formula; space group; functional; total magnetic moment allowing for noncollinear order [μB per formula unit]
orthorhombic Mn3As; Cmcm; LDA, by a search for non-collinear orders; 0.67
orthorhombic MnAlB; Cmcm; r2SCAN, by a search for non-collinear orders; 0.00
LiMnF3; R3m; r2SCAN+U, by a search for non-collinear orders; 0.00
TlFeSe2; P3m1; r2SCAN, by a search for non-collinear orders; 0.00
YMnAsN; Pmmn; LDA, by a search for non-collinear orders; 0.00
tetragonal Ca2Mn5Al3; I4/mmm; r2SCAN, by a search for non-collinear orders; 7.31
monoclinic Fe2O3 (iron sesquioxide); C2/m; r2SCAN+U, by a search for non-collinear orders; 0.00
trigonal Ag3FeSc3RhO9; P3m1; r2SCAN+U, by a search for non-collinear orders; 0.00